Simulation summary

Formula	System	Theory	Remark	Result
V_O plus 2 N replacing 2 neighboring O, near the a-Al2O3/a-InGaZnO4 heterointerface	2.4 Å into the amorphous InGaZnO4 from interface 1	HISS	one site in one model; a nearby site is lower; a lower state of another sort isn't counted; a lower structure may be missing; involves a charge at which two N have bonded as N2 or its anion; the defect moves or rebonds away from this site; includes a wider rearrangement of the stack; not checked against measurements	passivation reaction energy (exothermic negative), chemical potentials from N2 and O2 molecules, Fermi level at midgap of amorphous InGaZnO4 3.28 eV
V_O plus 2 N replacing 2 neighboring O, near the a-HfO2/a-In2O3 heterointerface	2.4 Å into the amorphous In2O3 from interface 1	DFT (r2SCAN)	one site in one model; a lower structure may be missing; the defect moves or rebonds away from this site; an unsure charge correction; not checked against measurements	passivation reaction energy (exothermic negative), chemical potentials from N2 and O2 molecules, Fermi level at midgap of amorphous In2O3 5.78 eV